Calculated properties

Q: What does HSE06 ΔSCF on r2SCAN+rVV10 geometries give for a Hf atom (bonded to 4 N, and to O of the surface) of intact adsorbed Hf(NMe2)4 on hydroxyl-covered m-HfO₂(1̄11) with terminal OH at 2.3/nm², bridging OH at 2.3/nm² and H₂O at 2.3/nm² (adsorbate coverage of 0.76 per nm²) (remark: its lab check passed, but had no case like this; its calibration, in a metal, may not carry over; at best metastable, as a reacted form is lower; a bond of the surface opens; less sure for a transition metal in a compound)?
A: The Hf 4f7/2 binding energy (referenced to the vacuum level of the adsorbate-free surface, calibrated to one measured line) is 20.22 eV.